DFT results

Ti3Si5C8 [P3m1] by AM05 → orientationally averaged effective hole mass (harmonic average) 0.523 m₀
C6H6F8O6 [C2/c, monoclinic], at 1 GPa by DFT (LDA) → orientationally averaged effective hole mass (harmonic average) 2.116 m₀
C4Cl3CoO4Ge [R3], at 0.5 GPa by r2SCAN+rVV10 (remark: doubtful) → orientationally averaged effective hole mass (harmonic average) 8.277 m₀
Sn3Si3N8 [Pm, monoclinic] by DFT (r2SCAN) (remark: doubtful) → orientationally averaged effective hole mass (harmonic average) 2.190 m₀
AlGa4NP4 [P1, triclinic], -1.6% biaxial strain in the (001) plane by DFT (r2SCAN) → orientationally averaged effective hole mass (harmonic average) 0.365 m₀, elastic strain energy 5.935 meV atom⁻¹, ⟨σ_∥⟩ (tension positive) -3.309 GPa
RbAgC2 [P4_2/mmc, tetragonal] by mBJ → orientationally averaged effective hole mass (harmonic average) 2.362 m₀
MgV2O5 [Cmcm, orthorhombic] by DFT (PBEsol) (remark: doubtful) → orientationally averaged effective hole mass (harmonic average) 4.774 m₀
Cs3InF4 [R3m, rhombohedral] by DFT (PBEsol) → orientationally averaged effective hole mass (harmonic average) 3.347 m₀
C22H12Te4 [P-1, triclinic] by PBEsol+D3(BJ) (remark: doubtful) → orientationally averaged effective hole mass (harmonic average) 2.428 m₀
KMgCuO2 [P2/c] by DFT (r2SCAN) (remark: doubtful) → orientationally averaged effective hole mass (harmonic average) 0.941 m₀
Tl4CdHgSi2Te8 [P-42m, tetragonal] by SCAN → orientationally averaged effective hole mass (harmonic average) 0.584 m₀, 50th-percentile optical transition energy 3.490 eV
HfZr2Se6 [P-31c, trigonal], +2% biaxial strain in the (0001) plane by GLLB-SC → orientationally averaged effective hole mass (harmonic average) 0.593 m₀
LiNaTa2O6 [Amm2] by r2SCAN+rVV10 → orientationally averaged effective hole mass (harmonic average) 1.610 m₀
ScNbO4 [Cmmm], -1.6% uniaxial strain along [100] by DFT (LDA) → orientationally averaged effective hole mass (harmonic average) 1.912 m₀, elastic strain energy 4.390 meV atom⁻¹, σ_uniaxial (tensile > 0) -7.517 GPa
SnC2N2O2 [P-1, triclinic] by HLE16 → orientationally averaged effective hole mass (harmonic average) 1.374 m₀
HgB2C8N8 [P-3m1, trigonal] by MVS (remark: doubtful) → orientationally averaged effective hole mass (harmonic average) 2.941 m₀
K4Cu2AsSb [Amm2, orthorhombic] by DFT (PBEsol) (remark: doubtful) → orientationally averaged effective hole mass (harmonic average) 1.565 m₀
titanite-type CaGe2O5 [C2/c], +3.6% shear strain between [100] and [010] by DFT (PBEsol) → orientationally averaged effective hole mass (harmonic average) 2.645 m₀, elastic strain energy 2.247 meV atom⁻¹, τ_shear 1.797 GPa
C5H4N2O3Te2 [P-1] by DFT (LDA) → orientationally averaged effective hole mass (harmonic average) 1.839 m₀
BaSr2MgTe4 [P2/m, monoclinic] by WC → orientationally averaged effective hole mass (harmonic average) 0.295 m₀
Na2SiSe3 [Cmc2_1, orthorhombic] by DFT (r2SCAN) → orientationally averaged effective hole mass (harmonic average) 1.052 m₀
Zn3AsCl3 [Pm, monoclinic] by DFT (r2SCAN) → orientationally averaged effective hole mass (harmonic average) 0.340 m₀, arithmetic mean of the Voigt and Reuss shear moduli 12.79 GPa, E_VRH 33.31 GPa, Poisson's ratio (Hill) 0.302, v_L (polycrystal) 3.575 km s⁻¹
Pb4MgS5 [I4, tetragonal] by DFT (PBEsol) → orientationally averaged effective hole mass (harmonic average) 0.273 m₀, arithmetic mean of the Voigt and Reuss shear moduli 29.24 GPa, E_VRH 74.71 GPa, elastic stiffness constant C11 123.9 GPa, elastic stiffness constant C12 32.97 GPa
brannerite-type ZnV2O6, +2% uniaxial strain along [001], other dimensions held by mBJ → orientationally averaged effective hole mass (harmonic average) 1.585 m₀